Calculated properties

hexagonal Zn2Al2O5 [P6_3/mmc] / SevenNet-l3i5 (machine-learned potential) / atomic volume: 11 Å³ per atom
tetragonal Ba2ZrPbO6 [P4/mmm], on the lattice of Ba2TiPbO6 / r²SCAN / nearest-neighbor distance averaged over all atoms: 2.233 Å / mean Zr-site bond distance (CN = 6): 2.061 Å
RuIr [P-6m2], -3% biaxial strain in the (0001) plane, other dimensions held / PBEsol / nearest-neighbor distance averaged over all atoms: 2.627 Å / smallest first-neighbour distance of ruthenium: 2.627 Å / first-shell Ru bond distance (max.): 2.634 Å
monoclinic B3N2P [Cm] / PBE (remark: doubtful) / orientationally averaged effective hole mass (harmonic average): 0.618 m0
Ti2Ta2NbCo5 [P4/mmm], +1.5% biaxial strain in the (110) plane / PBEsol (remark: doubtful) / E(ε) − E(0): 2.606 meV per atom
monoclinic Ni2PAsSe6 [Cm] / rev-vdW-DF2 / E_form: -0.1 eV per atom
monoclinic SnSi11 [Cm], +1.5% biaxial strain in the (001) plane / PBEsol / unit cell dimension a: 20.61 Å / cell length b: 3.964 Å / c-axis length: 6.724 Å / volumetric mass density: 2.755 g/cc / nearest-neighbor distance averaged over all atoms: 2.377 Å / smallest first-neighbour distance of tin: 2.511 Å
tetragonal Li3PS2Se2 [P-42m], Cmm2 order with 57% unlike pairs / PBE / electron band mass: 1.26 m0